First-principles data

## HfO2 (Pca21), Ta on Hf's site, net spin 1 μB at charge -2 and 0 μB at charge -3, in a metastable form at charge -3
HSE06 results
remark: one charge is never the lowest (negative U); such energies were too low in their lab check
vertical photoionization energy (electron release from charge -3): 2.02 eV
vertical emission energy if radiative (hole capture at charge -3): 4.07 eV